Computed values

MACE-MPA-0 (machine-learned potential) run on BiCuO2 (R-3m) finished: lowest optical phonon frequency at Γ (imaginary shown as negative) = 71.39 1/cm
PBEsol+DMFT run on Cu2GaTiS4 (I-4), on the lattice of Cu2GaAlS4 finished: calculated bandgap energy = 0.0 eV
hybrid DFT (HSE06) run on Sn2GeS6 (P-3m1), on the lattice of Sn2GeSe6 finished: calculated lowest direct bandgap = 1.459 eV
hybrid DFT (HSE06) run on TiMoSe3Te (Cm) finished: density of electronic states g(E) within roughly 0.2 eV on either side of the Fermi level = 0.270 states/eV per atom
DFT (r2SCAN) run on PbCdMg3O6 (R3m), on the lattice of Mg3CdSnO6 finished: calculated bandgap energy = 0.0 eV
DFT (PBEsol) run on CrTiNbN3 (I4mm) (remark: not the ground state) finished: total magnetic moment per atom = 0.3 μB/atom
DFT (r2SCAN) run on C11b AlCr2 (I4/mmm), +0.5% uniaxial strain along [001] finished: average Poisson strain = -0.127 %
DFT (r2SCAN) run on V3Ag (Pm-3m) finished: density of electronic states g(E) within roughly 0.2 eV on either side of the Fermi level = 1.641 states/eV per atom, mean Fermi speed = 2.380 10⁵ m/s
SCAN run on SnIn2 (Fm-3m), on the lattice of In2Ge finished: mean Fermi speed = 9.550 10⁵ m/s
DFT (PBEsol) run on HgCu2GeS2Se2 (Fmm2) finished: enthalpy of formation = -0.3 eV per atom
PET-OMAD-S (machine-learned potential) run on Ti2WV3C6 (P-3m1) finished: B_0 = 270 GPa
PET-OMat-S (machine-learned potential) run on NiCoTi2Si2 (R3m) finished: single-crystal elastic constant C44 = 23.85 GPa, VRH Poisson's ratio = 0.368, speed of sound (longitudinal, polycrystalline) = 6.216 km s⁻¹, aggregate shear-wave velocity V_S = 2.839 km s⁻¹, Debye temperature from elastic wave velocities = 388.4 K